Calculated properties

crystal & space group & system & functional & remark & result \\
\hline
wurtzite AlN & P63mc & B on Al's site next to Zr on Al's site, in its lowest form at each charge & DD-r²SCAN & not checked against measurements & lowest principal value of the elastic dipole (positive if it expands the crystal) (charge 0) -6.4 eV; middle principal value of the elastic dipole (positive if it expands the crystal) (charge 0) -0.1 eV; highest principal value of the elastic dipole (positive if it expands the crystal) (charge 0) 4.8 eV \\
F-covered amorphous HfO$_2$ (6.7 F atoms/nm²) & - & etch step *HfF4 + HF(g) → *HfF4-F + H (on 1 O), where F is shared with Hf (HF splitting its H-F bond), site with one Hf atom initially bonded to three O (1.96, 2.03, 2.03 Å) and four F (2.16, 2.18, 2.25, 2.43 Å), 1.19 nm² surface cell & rev-vdW-DF2//r²SCAN+rVV10 & not checked against measurements; one patch of a glass that a learned potential made; one site of one small amorphous model; the surface is metastable, as it has a lower form & adsorption energy before reaction (negative if bound) -0.98 eV \\
loss of one Br atom from adsorbed MoBr$_3$ to the surface, forming MoBr$_2$* and Br*, on Si-terminated Mo$_5$Si$_3$(110) & - & - & r²SCAN+rVV10//rev-vdW-DF2 & this method puts whole depositions too far uphill & reaction energy (each species adsorbed separately) -0.41 eV \\
clean (110)-oriented GaSb surface & - & reaction Al(CH3)3(g) → Al(CH3)2* + CH3* (dissociative adsorption; Al(CH3)2 goes to the Sb atom and CH3 to the Ga atom) at two bonded surface atoms (bare Ga and bare Sb), A = 1.58 nm² per surface cell & r²SCAN+rVV10 & - & Al-Sb distance at the transition state (a bond that the reaction forms) 2.64 Å; C-Ga distance at the transition state (a bond that the reaction forms) 2.02 Å; Al-C distance at the transition state (a bond that the reaction breaks) 2.76 Å; lower bound on the transition state's imaginary frequency 49 cm-1 \\
single interstitial Ir atom in a-ZnSnO$_3$ & - & charge q = -1, E$_F$ − E$_{VBM}$ = E$_g$/2, mean of the per-cell minimum-energy sites & r²SCAN+rVV10 on r²SCAN geometries & not checked against measurements; a learned potential made the glass; charge or spin leaves the guest in some cells & solution energy (against bulk Ir) 3.43 eV; solution energy (against a free Ir atom) -4.15 eV \\
amorphous gallium-zinc oxide (2:1 Ga:Zn) & - & O atom (of a hydroxyl; neighbours Ga at 1.89 Å (which has 5 O), Zn at 1.95 Å (4 O); H at 0.968 Å; 0.97 Å from the defect) at interstitial H (charge +1; as a hydroxyl; nearest metals Zn at 2.4 Å, Ga at 2.4 Å, Ga at 2.6 Å, Zn at 2.6 Å and Ga at 2.8 Å) & r²SCAN ΔSCF & a learned potential made the glass; includes a lasting rearrangement of the glass; without the cell's charged background, about 0.2 eV higher per unit of positive charge & core-level O 1s binding-energy shift (relative to its element's mean in the defect-free film) 0.95 eV \\
bare 4H-SiC(11-20) & - & recoil ejection of Si from the surface, Si bonded to 3 C atoms of the slab and 0.23 Å lower than the highest atom, initial velocity along the outward normal, 1.07 nm² supercell, T = 0 K & r²SCAN+rVV10 on r²SCAN geometries & not checked against measurements & frozen-atom removal energy (to take neutral Si far away with every atom frozen) 11.14 eV \\
amorphous In-Zn oxide (In:Zn = 1:2) & - & O atom (bonded to 2 In and 2 Zn at 1.96 to 2.23 Å), defect-free, quenched sample 5 & HSE06 on r²SCAN geometries & such values missed their lab check; a learned potential made the glass & quadrupole coupling C_Q of ¹⁷O 2.95 MHz \\